Simulation summary

normal spinel MgAl2O4, substitutional tungsten on the aluminum site (WAl)
functional: DFT-r2SCAN
nearest-neighbour W–O distance, charge state +2: 1.92 Å
W displacement from the ideal lattice site, charge state +2: 0.00 Å
nearest-neighbour W–O distance, charge state +1: 2.02 Å
W displacement from the ideal lattice site, charge state +1: 0.00 Å
nearest-neighbour W–O distance, charge state 0: 2.11 Å
W displacement from the ideal lattice site, charge state 0: 0.00 Å

rhombohedral LaAlO3 (space group R-3c), W on La's site
functional: DFT-r2SCAN
remark: this charge state isn't settled
nearest-neighbour W–O distance, charge state -1: 2.11 Å
W displacement from the ideal lattice site, charge state -1: 0.94 Å
nearest-neighbour W–O distance, charge state -2: 2.20 Å
W displacement from the ideal lattice site, charge state -2: 0.82 Å

cubic La2O3, tungsten in an interstitial position (W_i)
functional: DFT-HSE06
nearest-neighbour W–O distance, charge state +6: 1.92 Å
nearest-neighbour W–O distance, charge state +5: 1.91 Å
nearest-neighbour W–O distance, charge state +4: 2.03 Å
nearest-neighbour W–O distance, charge state +3: 2.14 Å
nearest-neighbour W–O distance, charge state +2: 2.17 Å
nearest-neighbour W–O distance, charge state +1: 2.27 Å

Aurivillius-phase SrBi2Ta2O9 (space group No. 36), substitutional tungsten on the strontium site (WSr)
functional: DFT-r2SCAN
nearest-neighbour W–O distance, charge state +4: 1.73 Å
W displacement from the ideal lattice site, charge state +4: 0.71 Å
nearest-neighbour W–O distance, charge state +3: 1.73 Å
W displacement from the ideal lattice site, charge state +3: 0.66 Å
nearest-neighbour W–O distance, charge state +2: 2.02 Å
W displacement from the ideal lattice site, charge state +2: 0.94 Å